Simulation summary

crystal	symmetry	method	formation energy per atom [eV per atom]
molybdenum chromium aluminum silicide (MoCrAl3Si)	Pc, No. 7	r²SCAN	-0.24